Computed values

the aqueous oxidation of the Si-C bond of SiF3-CH2SiH3 (a cluster model of SiC or SiCO) by HO2⁻, 3 further explicit waters, etchant at 1 mol/L, multistep oxidation / r2SCAN-D4/SMD//B3LYP-D4 (remark: this method missed its lab check; the change with temperature is unreliable) / log10 of the per-bond transition state theory rate in s⁻¹ at 80 °C in 1 M etchant: -0.1
Si–Br bond scission by HF<sub>2</sub>⁻(aq) in the Si(SiH<sub>3</sub>)<sub>3</sub>–Br cluster representing a halogen-etched Si surface, extra explicit waters: 3, etchant: 1 M, mechanism: associative / PBE0-D3(BJ)/SMD//B3LYP-D4 (remark: this method missed its lab check; the change with temperature is unreliable; rough, as its top isn't a saddle) / log10 of the per-bond transition state theory rate in s⁻¹ at 80 °C in 1 M etchant: 7.4
Ge–Si bond oxidation reaction between Ge(OH)<sub>3</sub>-SiH<sub>3</sub> (cluster representation of SiGe) and the aqueous H<sub>2</sub>O<sub>2</sub>/HF system, stepwise oxidation mechanism, with 3 additional explicit waters, etchant as a preformed complex at 1 M / LC-ωPBE-D3(BJ)/SMD//B3LYP-D4 (remark: this method missed its lab check; the change with temperature is unreliable; ωB97M-V's barriers for Ge and SiGe are far above those from measured etch rates) / log10 of the pseudo-first-order Eyring rate constant per bond in s⁻¹ at 80 °C and 1 mol/L preassociated etchant: -3.3
the aqueous cleavage of the Ga-O bond of GaF2(H2O)-OGa(OH)2(H2O) (a cluster model of Ga2O3) by F⁻, 3 further explicit waters, etchant at 1 mol/L, a path on which the metal first binds the new group / ωB97M-V/C-PCM//B3LYP-D4 (remark: this method missed its lab check; the change with temperature is unreliable; the metal has fewer neighbors than in many solids, so may react far more easily than its film; the metal may hold too few waters; ωB97M-V's barriers on metals are below measured ones; forms with a further bridge, which can be much lower, were left out) / log10 of the per-bond transition state theory rate in s⁻¹ at 80 °C in 1 M etchant: 6.5
the aqueous cleavage of the Si-O bond of Si(OH)2F-OSiH3 (a cluster model of SiO2) by F⁻, 4 further explicit waters, etchant at 1 mol/L, associative path / DLPNO-CCSD(T)/CBS//B3LYP-D4 plus ωB97M-V/SMD solvation (remark: this method missed its lab check; the change with temperature is unreliable) / log10 of the per-bond transition state theory rate in s⁻¹ at 80 °C in 1 M etchant: 1.9
H<sub>3</sub>O⁺-assisted hydrolysis of TaO(OH)<sub>2</sub>–OTaO(OH)<sub>2</sub> (a cluster mimicking Ta<sub>2</sub>O<sub>5</sub>) at the Ta–O bond in water, hydrolytic pathway, 1 M etchant, 6 added explicit waters / LC-ωPBE-D3(BJ)/SMD//B3LYP-D4 (remark: this method missed its lab check; the change with temperature is unreliable; the metal has fewer neighbors than in many solids, so may react far more easily than its film; the metal may hold too few waters; ωB97M-V's barriers on metals are below measured ones; forms with a further bridge, which can be much lower, were left out) / log10 of the per-bond transition state theory rate in s⁻¹ at 80 °C in 1 M etchant: 3.0 / log10 of the per-bond transition state theory rate in s⁻¹ at 160 °C in 1 M etchant: 4.9
Si(CH<sub>3</sub>)(OH)<sub>2</sub>–OSiH<sub>3</sub> + HF<sub>2</sub>⁻(aq) (Si–O cleavage, low-k SiCOH cluster model), extra explicit waters: 4, etchant: 1 M, mechanism: associative / PBE0-D3(BJ)/SMD//B3LYP-D4 (remark: this method missed its lab check; the change with temperature is unreliable) / log10 of the per-bond transition state theory rate in s⁻¹ at 80 °C in 1 M etchant: 2.8
the aqueous oxidation of the Si-Si bond of Si(OH)3-SiH(SiH3)2 (a cluster model of silicon) by peracetic acid, 3 further explicit waters, etchant at 1 mol/L, multistep oxidation / r2SCAN-D4/SMD//B3LYP-D4 (remark: this method missed its lab check; the change with temperature is unreliable) / log10 of the per-bond transition state theory rate in s⁻¹ at 80 °C in 1 M etchant: 2.4
aqueous-phase Ge–O bond scission by HF + H<sub>3</sub>O⁺ in the GeO<sub>2</sub> model cluster Ge(OGeH<sub>3</sub>)(OH)<sub>2</sub>-OGeH<sub>3</sub>, associative mechanism, 3 additional explicit waters, preformed etchant complex at 1 mol/L / r2SCAN-D4/SMD//B3LYP-D4 (remark: this method missed its lab check; the change with temperature is unreliable) / log10 of the pseudo-first-order Eyring rate constant per bond in s⁻¹ at 80 °C and 1 mol/L preassociated etchant: 7.1
Si-O bond cleavage of cluster Si(C<sub>6</sub>H<sub>5</sub>)(OH)<sub>2</sub>-OSiH<sub>3</sub> (modelling a low-k film or a silane monolayer) by aqueous H<sub>3</sub>PO<sub>4</sub>, extra explicit waters: 3, etchant: 1 M, mechanism: associative / PBE0-D3(BJ)/SMD//B3LYP-D4 (remark: this method missed its lab check; the change with temperature is unreliable) / log10 of the per-bond transition state theory rate in s⁻¹ at 80 °C in 1 M etchant: 1.3 / log10 of the per-bond transition state theory rate in s⁻¹ at 160 °C in 1 M etchant: 1.6
silicon nitride wet-etch step in which aqueous F⁻ with NH<sub>4</sub>⁺ breaks the Si-N bond of the model cluster Si(NH<sub>2</sub>)(OH)<sub>2</sub>-NHSiH<sub>3</sub>, associative mechanism, 3 additional explicit waters, preformed etchant complex at 1 mol/L / r2SCAN-D4/SMD//B3LYP-D4 (remark: this method missed its lab check; the change with temperature is unreliable; probably overstates the barrier, as another protonated group would leave first; ωB97M-V's Si-N barriers are far below those from measured etch rates) / log10 of the pseudo-first-order Eyring rate constant per bond in s⁻¹ at 80 °C and 1 mol/L preassociated etchant: 5.0
aqueous cleavage of the Zn-O bond of Zn(OH)(H2O)2-OZn(OH)(H2O)2 (a cluster model of an oxide of In, Ga, Zn or Sn, such as IGZO or ITO) by HF with H3O⁺, with 3 extra waters treated explicitly, 1 mol L⁻¹ preassembled etchant, metal first coordinates the incoming group / LC-ωPBE-D3(BJ)/SMD//B3LYP-D4 (remark: this method missed its lab check; the change with temperature is unreliable; the metal has fewer neighbors than in many solids, so may react far more easily than its film; the metal may hold too few waters; ωB97M-V's barriers on metals are below measured ones; forms with a further bridge, which can be much lower, were left out) / log10 of the pseudo-first-order Eyring rate constant per bond in s⁻¹ at 80 °C and 1 mol/L preassociated etchant: 7.4
solution-phase oxidation of the Ge-Ge linkage of GeH<sub>2</sub>(GeH<sub>3</sub>)-GeH<sub>3</sub> (a molecular cluster representing germanium) by H<sub>2</sub>O<sub>2</sub> together with HF in water, concerted oxidation pathway, 3 extra explicit waters, 1 mol L⁻¹ pre-associated etchant / LC-ωPBE-D3(BJ)/SMD//B3LYP-D4 (remark: this method missed its lab check; the change with temperature is unreliable; B3LYP-D4 and ωB97M-V disagree, so the saddle may be misplaced; ωB97M-V's barriers for Ge and SiGe are far above those from measured etch rates) / log10 of the pseudo-first-order Eyring rate constant per bond in s⁻¹ at 80 °C and 1 mol/L preassociated etchant: -16.9
cleavage of the Si–Si bond in the Si cluster model SiH(SiH<sub>3</sub>)<sub>2</sub>-SiH<sub>3</sub> by aqueous F⁻, extra explicit waters: 4, etchant: 1 M, mechanism: associative / PBE0-D3(BJ)/SMD//B3LYP-D4 (remark: this method missed its lab check; the change with temperature is unreliable) / log10 of the per-bond transition state theory rate in s⁻¹ at 80 °C in 1 M etchant: -6.1
the aqueous cleavage of the Si-N bond of Si(NH2)2(OH)-N(SiH3)2 (a cluster model of silicon nitride) by OH⁻ with N(CH3)4⁺, 3 further explicit waters, etchant at 1 mol/L, its parts already together, associative path / PBE0-D3(BJ)/SMD//B3LYP-D4 (remark: this method missed its lab check; the change with temperature is unreliable; ωB97M-V's Si-N barriers are far below those from measured etch rates) / log10 of the pseudo-first-order Eyring rate constant per bond in s⁻¹ at 80 °C and 1 mol/L preassociated etchant: 3.0
Si-N bond breaking in silicon nitride (modeled by the cluster Si(NHSiH<sub>3</sub>)<sub>2</sub>F-NHSiH<sub>3</sub>) by an aqueous etchant of HF plus H<sub>3</sub>PO<sub>4</sub>, associative mechanism, 3 additional explicit waters, preformed etchant complex at 1 mol/L / LC-ωPBE-D3(BJ)/SMD//B3LYP-D4 (remark: this method missed its lab check; the change with temperature is unreliable; another of the molecules may react from a side branch more easily; rough, as its top isn't a saddle; ωB97M-V's Si-N barriers are far below those from measured etch rates) / log10 of the pseudo-first-order Eyring rate constant per bond in s⁻¹ at 80 °C and 1 mol/L preassociated etchant: 5.6 / log10 of the pseudo-first-order Eyring rate constant per bond in s⁻¹ at 160 °C and 1 mol/L preassociated etchant: 5.1